Computed values

tetragonal Hf0.5Zr0.5O2:Sc,P (P42/nmc, 6.25% Sc and 6.25% P relative to all cations), fully relaxed, single Hf14Zr14Sc2P2O64 SQS by DFT (PBEsol) (remark: the same calculation in r2SCAN+rVV10 missed its lab check; the tetragonal cell is distorted, and is tetragonal only on average) → energy referenced to the polar Pca21 structure -80.4 meV per formula unit
Ge(111) with each topmost Ge atom capped by a single H, band of the rock of CH3 bonded to Si (mixed with the antisymmetric Si-C stretch of CH3 bonded to Si; the 2nd highest in wavenumber of 3 such; 2 modes per cell) at the reacting site after the step Ge-H* + SiMe3(NMe2) → Ge-SiMe3* + HNMe2, 1.2 nm² per periodic cell by rev-vdW-DF2 (remark: the product may have lower forms) → mean harmonic wavenumber weighted by IR intensity 732 1/cm
polar orthorhombic (Pca21) Hf0.5Zr0.5O2 with Al on 9.38% of the cation sites and V on 9.38% of the cation sites, stress-free, one quasi-random Hf13Zr13Al3V3O64 cell, single domain, axis 1 the long one and 3 along the polarization as counted from fluorite by r2SCAN+rVV10 (remark: not checked against measurements; functionals disagree widely) → piezoelectric stress coefficient e33 -1.68 C/m2
HfSiO4 (I41/amd), La on Hf's site, charge +1, spin 1, about C1 symmetry, nucleus: La with 8 O at 2.31 to 2.46 Å, part of the defect, 4.84 Å from the atom with the most spin by hybrid DFT (HSE06) (remark: the defect's images may have set the spin's place; the isotropic part lacks core polarization) → isotropic part of the ¹³⁹La hyperfine tensor 11.8 MHz, ¹³⁹La dipolar hyperfine term A_dip (A∥ = A_iso + 2A_dip) -4.05 MHz
Al–Cl bond cleavage in surface-bound Al(CH3CH(CH2)CH3)2Cl, giving adsorbed Al(CH3CH(CH2)CH3)2 and adsorbed Cl, on Al-terminated D023 ZrAl3(110) by rev-vdW-DF2 (remark: this method missed its lab check) → transition-state energy relative to the adsorbed reactant 0.12 eV, transition-state energy referenced to the vapor-phase reactant -1.53 eV
sapphire (Al2O3), N replacing O next to Cl replacing O (NO–ClO), ground-state structure at each charge state q by hybrid DFT (HSE06) (remark: its two charges lie on unlike sites or axes; not checked against measurements) → (+/0) charge transition level above the VBM 2.63 eV, pressure coefficient of the energy separation from the VBM up to the (+1/0) level 1 meV/GPa, pressure coefficient of EC − ε(+1/0) 50 meV/GPa
the aqueous oxidation of the Si-H bond of SiH3-H by H2O2 with HCl, 3 further explicit waters, etchant at 1 mol/L, its parts already together, one-step oxidation by ωB97M-V/SMD//B3LYP-D4 (remark: this method missed its lab check) → complexation free energy at 25 °C (reactant complex minus separated reactants) 27.7 kJ/mol, ΔG‡ relative to separated reactants for Si-O bond formation, H-O bond formation, Si-H bond breaking, O-O bond breaking and H transfer, 25 °C 147.7 kJ/mol, Gibbs free energy of the product complex relative to the separated reactants at 25 °C -410.8 kJ/mol
reaction SiH3CH3* → CH3* + SiH3* on Si-terminated NiSi2(111) precovered with 5.2 CH3 per nm², slab cell with a surface area of 1.15 nm² by harmonic transition-state theory on RPBE//rev-vdW-DF2 (remark: the reactant is unbound in this method, so this means little) → log10 k_fwd (s⁻¹) at 200 °C -13.1, log10 k_fwd (s⁻¹) at 300 °C -8.8, log10 k_fwd (s⁻¹) at 400 °C -5.9
Si0.5Ge0.5(100)-(2×1), with one H on each dimer atom, etch step (*Ge)(*Si)(*SiH)GeH + F2(g) → (*Si)(*SiH)GeHF + *GeF (F2 breaking the Ge-Ge back bond), at the Ge that starts bonded to H at 1.54, Si at 2.40, Si at 2.46 and Ge at 2.44 Å, whose 2.44 Å bond breaks, 1.22 nm² cell by r2SCAN+rVV10 (remark: one random arrangement of the alloy) → change in zero-point energy from the separated reactants to the product 0.04 eV
a-InGaO (In:Ga = 2:1), In atom (bonded to 6 O; 3.37 Å from the defect) at an O vacancy (charge +2; the missing O was bonded to 2 In and 1 Ga; nearest metals Ga at 2.0 Å, In at 2.0 Å, In at 2.5 Å, In at 3.4 Å and In at 3.4 Å) by DFT (r2SCAN) (remark: such values missed their lab check, which had only other elements; a learned potential made the glass) → nuclear quadrupole interaction constant C_Q(¹¹⁵In) 109 MHz, asymmetry parameter of the nuclear quadrupole interaction 0.37
Si2H6 on Rh(211) precovered with C5HF6O2 (hfac) at 1.7 per nm², 1.78 nm² cell, hfac: hexafluoroacetylacetonate by RPBE//rev-vdW-DF2 (remark: the same calculation in rev-vdW-DF2 missed its lab check on clean surfaces; an adsorbed state may be short-lived; only a state on top of the layer, and a chemisorbed one may have been missed; it may split as it lands; the layer has a lower arrangement that the search missed) → adsorption energy (negative values indicate binding) 0.22 eV
alpha-quartz SiO2 (P3221), S on O's site next to a vacancy of Si, in its lowest form at each charge by hybrid DFT (HSE06) (remark: depends on the cell's size; not checked against measurements) → ΔE^f (q = 0, hydrostatic, ΔV/V0 = -1.5%) -72 meV, ΔE^f (q = 0, hydrostatic, ΔV/V0 = +1.5%) 85 meV, formation energy at -2% (001) biaxial strain relative to the unstrained crystal, q = 0 7 meV, formation enthalpy change of the defect in charge state 0 with uniaxial loading along [100] to -1% strain, preferred orientation -48 meV, formation enthalpy change of the defect in charge state 0 with uniaxial loading along [100] to +1% strain, preferred orientation -81 meV
(111) surface of silicon with every outermost atom terminated by a single hydrogen atom, etch step (*Si)SiI3 + HF(g) → *SiH + SiI3F(g) (HF breaking the last Si-Si back bond), A_cell = 1.15 nm² by rev-vdW-DF2//r2SCAN+rVV10 (remark: r2SCAN+rVV10 missed its lab check on barriers; a lower path may exist) → forward barrier from the adsorbed state 1.88 eV, energy of the transition state with respect to the infinitely separated reactants 1.66 eV, reverse activation energy relative to the adsorbed products 2.68 eV
aqueous conversion of [Fe(C2H3N3)2(H2O)4]²⁺ (octahedral, quintet, ligand bound by 2 ring N, protonated at ring N ×2) to [Fe(C2H3N3)2(H2O)3]²⁺ (trigonal bipyramidal, quintet, ligand bound by 2 ring N, protonated at ring N ×2), balanced by liquid water; ligand, in any protonation state: 1,2,4-triazole by r2SCAN-D4/SMD//B3LYP-D4 with no outer waters (remark: not checked against measurements) → Gibbs energy change under standard-state conditions at 25 °C 5.3 kJ/mol
GaAl7N8 (Cm), Li in an interstitial position (Li_i), atomically ordered alloy by hybrid DFT (HSE06) → d_min(Li–N), q = +1 1.93 Å
non-crystalline Al2O3 layer over a non-crystalline InGaZn4O7 underlayer, Zn atom (bonded to 4 O at 1.94 to 2.14 Å; 2.8 Å from the defect's centre; 0.4 Å into the amorphous InGaZn4O7 from the interface) at an O vacancy with added F (charge +1; 1.0 Å into the amorphous InGaZn4O7 from the interface) in a stack by PBEsol ΔSCF on HSE06 geometries (remark: atoms' shifts narrowly missed their lab check; one small model of the interface; includes a wider rearrangement of the stack) → Zn 2p chemical shift relative to the same atom in the absence of the defect 0.73 eV, Zn 2p chemical shift due to initial-state effects, relative to the same atom in the defect-free system 0.73 eV, final-state contribution to the Zn 2p core-level shift relative to the same atom without the defect 0.00 eV
rhombohedral LaAlO3 (R-3c), Ni on Al's site, charge +1, atom: Al with 6 O at 1.87 to 1.98 Å, 3.8 Å from the defect by DFT (r2SCAN) → Al Bader charge q (ground state) 2.52 e, Δq_Bader(Al) relative to the pristine bulk 0.00 e
monoclinic HfO2 (P2_1/c), Nb replacing Hf next to Ca replacing Hf (NbHf–CaHf), charge -1, atom: O with 1 Nb at 1.87 Å, 1 Hf at 2.10 Å and 1 Ca at 2.38 Å, 1.9 Å from the defect by r2SCAN ΔSCF (remark: such values missed their lab check) → ΔEB(O 1s) relative to the same site in the perfect lattice -0.06 eV, O 1s core-level binding energy shift relative to the average over O sites in the perfect crystal -0.30 eV, initial-state term of ΔEB(O 1s) (defective minus perfect crystal, same site) 0.27 eV, final-state contribution to the O 1s core-level shift relative to the same site in the perfect crystal -0.33 eV
C (Fd-3m), S on C's site, net spin 1 μB at charge +1 and 0 μB at charge 0 by DD-r2SCAN (remark: such values missed their lab check) → luminescence band width at 0 K for capture of a hole by the defect with charge 0 0.38 eV
amorphous-phase TiSi2O6, one CH4 molecule, at one cell's bottleneck, in a ring of 1 Ti, 5 Si and 6 O atoms, centred 1.81 Å from the nearest atom of the undisturbed glass, closest contact H to O 2.07 Å by PBE0-D3(BJ) on r2SCAN+rVV10 geometries (remark: not checked against measurements; a learned potential made the glass) → permeation activation energy EP (maximum along the most favorable pathway through the glass, measured from the free gas) 1.89 eV, overall diffusion barrier along the optimal minimum-energy path (MEP) through the glass, referenced to the lowest-energy site 2.22 eV
InAs (space group F-43m) doped with 2.8×10²⁰ cm⁻³ Hg occupying 1.56% of the In sublattice, neutral dopants in a periodic supercell, lattice constants fixed at the undoped r2SCAN+rVV10 values, without SOC by DFT (r2SCAN) (remark: not checked against measurements) → hole Fermi energy (Ev − EF) with the acceptors replaced by host atoms and their holes compensated by jellium 0.115 eV
3C-SiC (F-43m) at a substitutional Zn doping level of 7.6×10²⁰/cm³ (1.56% of Si sites), neutral dopants in a periodic supercell, undoped r2SCAN lattice parameters, without SOC by DFT (r2SCAN) (remark: not checked against measurements) → normalized valence-band group velocity (to the undoped band), corrected for dopant-superlattice folding, at the one-hole-per-dopant level 0.83, unfolded VB spectral weight retention at the one-hole-per-dopant level 63 %, Zn-projected weight of the valence band at the energy reached by one hole per dopant 4.8 %, valence-band projection onto the replaced host atom prior to doping, at the Fermi level of one hole per dopant 0.4 %
the aqueous cleavage of the Si-O bond of Si(OH)3-OSi(OH)2F (a cluster model of SiO2) by OH⁻, 3 further explicit waters, etchant at 1 mol/L, associative path by PBE0-D3(BJ)/SMD//B3LYP-D4 (remark: this method missed its lab check) → overall free-energy barrier ΔG‡ (25 °C, largest climb from the reactants or any earlier minimum) 67.8 kJ/mol, log10 k (Eyring, per bond, k in s⁻¹, 25 °C, 1 M etchant) 0.9
a free-standing (101) film of 8 cation layers cut from polar orthorhombic (Pca21) Hf0.5Zr0.5O2, polar axis c, Hf and Zr in alternate planes, with 1 HCl taken up on each face per 37 Å² cell by r2SCAN+rVV10 (remark: not checked against measurements; it may have no barrier to the lower form; only metastable) → average Bader charge per cation in cation layer 7 from the P+ surface 2.66 e, average Bader charge per cation in cation layer 8 from the P+ surface 2.62 e
adsorbate-free TiN(100), band of the Hf-Cl stretch of Cl bonded to Hf and Ti (2 modes per cell) at the reacting site after the step HfCl4 → HfCl3* + Cl*, 1.2 nm² per periodic cell by DFT (PBEsol) (remark: not checked against measurements; the product may have lower forms; less sure, as it couples to atoms that were held) → out-of-plane IR intensity per cell 23 km/mol
AlN, Mn replacing Al (MnAl), charge -1, spin 5/2, about C3v symmetry, nucleus: Mn with 4 N at 2.06 to 2.08 Å, part of the defect and with the most spin by DD-PBE0 on HSE06 geometries (remark: not checked against measurements) → ⁵⁵Mn NQCC (eQV_zz/h) 5.98 MHz
rutile SnO2 (P42/mnm), N on O's site next to Sb on Sn's site, charge +1, spin 1/2, about Cs symmetry, nucleus: O with 1 Sb at 2.01 Å and 2 Sn at 2.09 to 2.13 Å, 2.62 Å from the atom with the most spin by r2SCAN on HSE06 geometries → electric quadrupole interaction constant eQV_zz/h of O-17 6.51 MHz, integrated spin magnetization in the atom's Voronoi volume 0.001 electrons
cubic Y2O3 (Ia-3), Si on Y's site next to interstitial O, charge -1, C1 symmetry, local vibrational mode: the 2nd highest of 5 found about its light atoms by RPBE at r2SCAN's lattice (remark: its lab check passed, but had no case like this) → wave number within the harmonic approximation 866 1/cm
InP (F-43m), In vacancy at the In core of the 30° Shockley partial, Burgers vector 1/6⟨112⟩, line along ⟨110⟩, glide plane (111), core structure: glide set, with its core atoms paired along the line, one defect per 16.7 Å of line by HSE06 on r2SCAN geometries (remark: the same calculation in r2SCAN missed its lab check in Si; the core shifts or is rebuilt, so it depends on the defects' spacing; includes the potential of a charged line, which depends on the cell; a neighbour fills the vacancy at the core or in the bulk) → defect–dislocation binding energy for q = +1, positive for attraction 1.92 eV
WF6 adsorbed on Pt(111)-(2×2)-O with 0.25 ML O in fcc hollows, adsorbed as the whole molecule, 0.94 per square nanometre by vdW-DF2 (remark: not checked against measurements) → E_ads (negative for stable adsorption) -0.32 eV
a-GaZnO (Ga:Zn = 1:1), Ga atom (with a share of the trapped electrons; neighbours O at 1.87, 1.88 and 1.98 Å; nearest metal Ga at 2.54 Å; 2.83 Å from the defect) at interstitial H (charge -1; as a hydroxyl; nearest metals Ga at 2.4 Å, Ga at 2.6 Å, Zn at 2.7 Å, Ga at 2.8 Å and Ga at 2.8 Å) by r2SCAN ΔSCF (remark: not checked against measurements; a learned potential made the glass; metals trap two of the electrons; without the cell's charged background, about 0.2 eV higher per unit of positive charge) → gallium 2p core-level binding energy minus its mean value in the film without defects -0.56 eV
gaseous ScOCl, name: chlorooxoscandium by binary-encounter-Bethe (BEB) theory on G0W0 levels//ωB97X-D3(BJ) (remark: not checked against measurements) → total electron-impact ionization cross section Q_ion(100 eV) 9.21 Å², total electron-impact ionization cross section Q_ion(200 eV) 7.39 Å², total electron-impact ionization cross section Q_ion(500 eV) 4.39 Å², total electron-impact ionization cross section Q_ion(1000 eV) 2.68 Å²